Computed values

* MnPt4Zn3 (Pmmm): DFT (LDA) theoretical energy band gap 0.0 eV
* InGa4AlSb6 (Cm), (010) surface, 13.1 Å film: PET-MAD-S 1.6 (machine-learned potential) E_surf 0.5 J/m2
* monoclinic CuPt₅ (C2/m), (110) slab, 10.7 Å film: HSEsol theoretical energy band gap 0.0 eV
* BeHg3S4 (I-42m), (100) surface, 11.2 Å film: N12 electron affinity (EA) 5.2 eV
* cubic OsAcRb₂O₆ (Fm3̄m): hybrid DFT (HSE06) theoretical energy band gap 0.0 eV
* rhombohedral Sb₂S₂Te (R3m): r2SCAN+D3(BJ) unit cell dimension a 4.020 Å, lattice constant c 28.68 Å
* orthorhombic PtLa (Cmcm), (100) slab, 3.9 Å film: DFT (PBEsol) work function 2.5 eV
* orthorhombic BeGeN₂ (Pna2₁), (100) slab, 10.3 Å film: hybrid DFT (HSE06) electron affinity (EA) 3.5 eV
* NbSn2PtS8 (P2/m), sheet, 1 layer: HSE06+D3(BJ) (remark: doubtful: it includes the strain energy of another functional's geometry) ΔE_f -0.5 eV per atom
* antiperovskite InLa₃O (Pm3̄m), Bi_In, 1 in 8: HISS (remark: doubtful) DOS within ~0.4 eV of E_F 0.627 states/eV per atom
* tetragonal SnCo₂U₂ (P4/mbm), (100) slab, 3.6 Å film: PBEsol+SOC DOS within ~0.2 eV of E_F 2.307 states/eV per atom, largest single-site spin moment (m_max) 1.901 μB, largest magnitude of the atomic orbital moment μ_L 2.220 μB
* Mg2RuIn (P63/mmc), (0001) surface, 8.3 Å film: MACE-MPA-0 (machine-learned potential) E_surf 0.8 J/m2
* tetragonal H₆PNO₄, Si_P, 1 in 4: DFT (r2SCAN) (remark: doubtful: the cell's symmetry or starting geometry may have kept it from a lower structure) largest single-site spin moment (m_max) 0.208 μB
* Cd7ZnS5Se3 (P3m1), neutral Cd interstitial, 48-atom cell, from the pure elements: AM05 (remark: doubtful: it includes the strain energy of another functional's geometry) defect formation enthalpy ΔH_f 1.8 eV
* rhombohedral ordered NiSi₀.₈₇₅Ge₀.₁₂₅ (R3): DFT (LDA) (remark: doubtful: it includes the strain energy of another functional's geometry) excess enthalpy over a mechanical mixture of P213 NiSi and P213 NiGe 8.040 meV atom⁻¹
* monoclinic GeSi₇C₇Sn (Cm): rMS-RPBEl DOS within ~0.4 eV of E_F 0.073 states/eV per atom